Simulation summary

gas-phase reaction SnCl3(NHMe) → SnHCl3 + HN=CH2 / ωB97M(2)//PBE0-D3(BJ) (remark: not checked against measurements) / reaction enthalpy ΔH_r at T = 298 K 113.0 kJ mol⁻¹
gas-phase reaction HfCpCl3 + Si(NH2)4 → Hf(NH2)Cl3 + Si(NH2)3(cyclo[CHCHCHCHCH]), second reactant: a molecular model of an amino group; surface modeled: silicon nitride / CCSD(T)//ωB97X-D3(BJ) (remark: not checked against measurements) / enthalpy change of the reaction at 298 K 147.1 kJ mol⁻¹
gas-phase ligand-exchange reaction TiI4 + SiCl4 → TiClI3 + SiCl3I / ωB97M-V//ωB97X-D3(BJ) (remark: not checked against measurements) / enthalpy change of the reaction at 298 K 8.0 kJ mol⁻¹ / molar Gibbs energy change on reaction at 100 °C and a pressure of 1 bar -3.4 kJ mol⁻¹ / molar Gibbs energy change on reaction at 200 °C and a pressure of 1 bar -6.6 kJ mol⁻¹ / molar Gibbs energy change on reaction at 300 °C and a pressure of 1 bar -9.9 kJ mol⁻¹ / molar Gibbs energy change on reaction at 400 °C and a pressure of 1 bar -13.2 kJ mol⁻¹
gas-phase reaction NbCp(CO)4 → NbCp(CO)3 + CO / r2SCAN-D4//PBE0-D3(BJ) (remark: not checked against measurements; a ground state's spin is unsure) / reaction enthalpy Δ_rH at T = 298 K 213.8 kJ mol⁻¹
gas-phase reaction Al(tBu)3 + NH3 → Al(tBu)2(NH2) + isobutane / PBE0-D3(BJ) (remark: not checked against measurements) / reaction enthalpy ΔH_r at T = 298 K -125.2 kJ mol⁻¹ / molar reaction entropy Δ_rS_m at 298 K and 1 bar 32 J/(mol K)
gas-phase reaction GeMe3(StBu) → GeMe3(SH) + Me2C=CH2 / CCSD(T)//PBE0-D3(BJ) (remark: not checked against measurements) / reaction enthalpy ΔH_r at T = 298 K 68.9 kJ mol⁻¹
the gas-phase abstraction Rh(acac)3 + OH → Rh(CH3C(O)CHC(CH2)O)(acac)2 + H2O, acac: acetylacetonate / ωB97M-V//ωB97X-D3(BJ) (remark: this method missed its lab check on transition metals' reaction enthalpies) / enthalpy change of the reaction at 298 K -92.5 kJ mol⁻¹ / molar Gibbs energy change on reaction at 100 °C and a pressure of 1 bar -99.1 kJ mol⁻¹ / molar Gibbs energy change on reaction at 200 °C and a pressure of 1 bar -101.3 kJ mol⁻¹ / molar Gibbs energy change on reaction at 300 °C and a pressure of 1 bar -103.6 kJ mol⁻¹ / molar Gibbs energy change on reaction at 400 °C and a pressure of 1 bar -106.0 kJ mol⁻¹
addition channel of the gas-phase MoO2Br2 + NH3 reaction leading to MoO(NH2)(OH)Br2 / PW6B95-D3(BJ)//ωB97X-D3(BJ) (remark: not checked against measurements) / enthalpy change of the reaction at 298 K 23.8 kJ mol⁻¹
gas-phase reaction Ag(OtBu) → Ag(OH) + Me2C=CH2 / ωB97M-V//PBE0-D3(BJ) (remark: not checked against measurements) / reaction enthalpy ΔH_r at T = 298 K 64.0 kJ mol⁻¹ / ΔG_rxn at 298 K and 1 bar 13 kJ mol⁻¹ / ΔG_rxn at 500 K and 1 bar -23 kJ mol⁻¹ / ΔG_rxn at 700 K and 1 bar -59 kJ mol⁻¹
silylation channel of the gas-phase TaI5 + Si2H6 reaction leading to Ta(SiH3)I4 + SiH3I / PW6B95-D3(BJ)//ωB97X-D3(BJ) (remark: not checked against measurements) / enthalpy change of the reaction at 298 K 26.7 kJ mol⁻¹
gas-phase reaction W((CH3)3CN)2(N(CH3)2)2 → W(CH3C(CH3)N)((CH3)3CN)(N(CH3)2)2 + CH3 / r2SCAN-D4//PBE0-D3(BJ) (remark: not checked against measurements) / reaction enthalpy Δ_rH at T = 298 K 259.0 kJ mol⁻¹
gas-phase reaction CH3CHCH2 → CH2CHCH2 + H / CCSD(T)//PBE0-D3(BJ) (remark: the program warned about an electronic state) / reaction enthalpy Δ_rH at T = 298 K 367.3 kJ mol⁻¹
gas-phase reaction MoO2(acac)2 → MoO2(CH3C(O)CHC(CH2)O) + Hacac, Hacac: acetylacetone (enol), acac: acetylacetonate / PBE0-D3(BJ) (remark: not checked against measurements) / reaction enthalpy Δ_rH at T = 298 K 185.3 kJ mol⁻¹ / ΔrS at 298 K, 1 bar 188 J/(mol K)
gas-phase reaction Si(CH3)3(N(C(CH3)(NCH(CH3)2))(CH(CH3)2)) → Si(CH3)3(NHCH(CH3)2) + CH3CH(CH3)NCCH2 / ωB97M(2)//PBE0-D3(BJ) (remark: not checked against measurements) / reaction enthalpy Δ_rH at T = 298 K 121.8 kJ mol⁻¹
gas-phase reaction H2 → 2 H / ωB97M-V//PBE0-D3(BJ) (remark: not checked against measurements) / reaction enthalpy Δ_rH at T = 298 K 431.7 kJ mol⁻¹
gas-phase reaction ScEt3 + H2O → ScEt2(OH) + C2H6 / CCSD(T)//PBE0-D3(BJ) (remark: not checked against measurements) / reaction enthalpy ΔH_r at T = 298 K -196.9 kJ mol⁻¹
gas-phase abstraction Pt(CH3)2(cod) + OH → Pt(cyclo[CH2CH2CHCHCH2CHCHCH])(CH3)2 + H2O, cod: 1,5-cyclooctadiene / ωB97M-V//ωB97X-D3(BJ) (remark: this method missed its lab check on transition metals' reaction enthalpies) / enthalpy change of the reaction at 298 K -115.9 kJ mol⁻¹ / molar Gibbs energy change on reaction at 100 °C and a pressure of 1 bar -123.7 kJ mol⁻¹ / molar Gibbs energy change on reaction at 200 °C and a pressure of 1 bar -125.8 kJ mol⁻¹ / molar Gibbs energy change on reaction at 300 °C and a pressure of 1 bar -128.0 kJ mol⁻¹ / molar Gibbs energy change on reaction at 400 °C and a pressure of 1 bar -130.2 kJ mol⁻¹
the gas-phase reaction IrF6 + H2 → IrHF5 + HF / r2SCAN-D4//PBE0-D3(BJ) (remark: not checked against measurements) / reaction enthalpy ΔH_r at T = 298 K 2.0 kJ mol⁻¹
gas-phase reaction Mo(CH2CHCH2)Cp(CO)2 → Mo(CH2CHCH2)(CO)2 + Cp / CCSD(T)//PBE0-D3(BJ) (remark: not checked against measurements; a ground state's spin is unsure) / reaction enthalpy Δ_rH at T = 298 K 498.9 kJ mol⁻¹
the gas-phase reaction Y(NEtMe)3 → Y(NHMe)(NEtMe)2 + C2H4 / ωB97M-V//PBE0-D3(BJ) (remark: not checked against measurements) / reaction enthalpy ΔH_r at T = 298 K 82.5 kJ mol⁻¹ / ΔG_rxn at 298 K and 1 bar 28 kJ mol⁻¹ / ΔG_rxn at 500 K and 1 bar -11 kJ mol⁻¹ / ΔG_rxn at 700 K and 1 bar -49 kJ mol⁻¹
the gas-phase oxidative addition Ir(acac)(CO)2 + Si2H6 → Ir(SiH3)2(acac)(CO)2, acac: acetylacetonate / PW6B95-D3(BJ)//ωB97X-D3(BJ) (remark: the same calculation in ωB97M-V missed its lab check on transition metals' reaction enthalpies) / enthalpy change of the reaction at 298 K -56.1 kJ mol⁻¹
gas-phase reaction AlCl3 + CH3OH → Al(CH3O)Cl2 + HCl / PBE0-D3(BJ)//ωB97X-D3(BJ) / enthalpy change of the reaction at 298 K 19.0 kJ mol⁻¹
gas-phase reaction Sr(OEt)2 → SrH(OEt) + MeCHO / CCSD(T)//PBE0-D3(BJ) (remark: not checked against measurements) / reaction enthalpy ΔH_r at T = 298 K 226.8 kJ mol⁻¹
gas-phase reaction Mo(CH2CHCH2)Cp(CO)2 → Mo(CH2CHCH2)Cp(CO) + CO / rev-vdW-DF2//PBE0-D3(BJ) (remark: the same calculation in ωB97M-V missed its lab check; a ground state's spin is unsure) / reaction enthalpy Δ_rH at T = 298 K 224.8 kJ mol⁻¹